HSE03 gives As3Ga4N (space group Amm2) (using the Al4NAs3 cell parameters) a theoretical band gap of 0.00 eV.
MACE-MPA-0 (machine-learned potential) predicts that MgHg3O4 (space group I4/mmm) (remark: without LO-TO splitting) has a highest zone-center phonon of 393 cm-1.